wurtzite beryllia (space group P6₃mc, No. 186), Ptᵢ migration, path: the lowest for long-range travel within one plane, charge 0 | r2SCAN meta-GGA (remark: a rival form or path lies close; not checked against measurements) | lowest eigenvalue of the saddle-point elastic dipole tensor relative to the orientation-averaged ground state (positive for lattice expansion) -5.9 eV | middle principal value of the elastic dipole difference between the transition state and the orientational average of the ground state, positive for expansion -2.8 eV | ΔP_max, largest principal elastic dipole of the transition state after subtracting the orientation-averaged ground-state dipole (positive for dilatation of the crystal) 6.4 eV
zincblende indium(III) phosphide (space group F4̄3m, No. 216), Hfᵢ migration, path: the lowest for long-range travel, charge +2 | r2SCAN meta-GGA (remark: this method missed its lab check) | lowest eigenvalue of the saddle-point elastic dipole tensor relative to the orientation-averaged ground state (positive for lattice expansion) -5.8 eV | middle principal value of the elastic dipole difference between the transition state and the orientational average of the ground state, positive for expansion -0.4 eV | ΔP_max, largest principal elastic dipole of the transition state after subtracting the orientation-averaged ground-state dipole (positive for dilatation of the crystal) 0.9 eV
cubic BAs (space group F-43m), Mn migration by the interstitial mechanism, path: the lowest for long-range travel, charge +1 | DFT (PBEsol) (remark: not checked against measurements) | lowest eigenvalue of the saddle-point elastic dipole tensor relative to the orientation-averaged ground state (positive for lattice expansion) -2.0 eV | middle principal value of the elastic dipole difference between the transition state and the orientational average of the ground state, positive for expansion 4.8 eV | ΔP_max, largest principal elastic dipole of the transition state after subtracting the orientation-averaged ground-state dipole (positive for dilatation of the crystal) 12.8 eV
c-boron nitride, boron-vacancy-assisted migration of boron-site iron, path: the lowest for long-range travel, charge -3 | HSE06 hybrid DFT (remark: not checked against measurements) | lowest eigenvalue of the saddle-point elastic dipole tensor relative to the orientation-averaged ground state (positive for lattice expansion) -8.0 eV | middle principal value of the elastic dipole difference between the transition state and the orientational average of the ground state, positive for expansion -3.3 eV | ΔP_max, largest principal elastic dipole of the transition state after subtracting the orientation-averaged ground-state dipole (positive for dilatation of the crystal) 23.9 eV
zincblende gallium(III) phosphide (space group F4̄3m, No. 216), interstitial vanadium diffusion, path: the lowest for long-range travel, charge 0 | HSE06 hybrid DFT (remark: not checked against measurements) | lowest eigenvalue of the saddle-point elastic dipole tensor relative to the orientation-averaged ground state (positive for lattice expansion) 1.8 eV | middle principal value of the elastic dipole difference between the transition state and the orientational average of the ground state, positive for expansion 6.3 eV | ΔP_max, largest principal elastic dipole of the transition state after subtracting the orientation-averaged ground-state dipole (positive for dilatation of the crystal) 6.3 eV